## Ca$_{2}$MnPuO$_{6}$ in R$\bar{3}$
r2SCAN+U results
basal-plane hole effective mass: 1.1 m_e
hole effective mass along the c axis: 1.8 m_e

## ordered Hf$_{0.75}$Zr$_{0.25}$C in Pm$\bar{3}$m
hybrid DFT (HSE06) results
theoretical bandgap: 0.00 eV

## K$_{2}$FeBr$_{4}$ in P$\bar{1}$
hybrid DFT (HSE06) results
theoretical direct band gap: 3.62 eV

## Gd2GeAt2 in P-3m1
hybrid DFT (HSE06) results
theoretical bandgap: 0.49 eV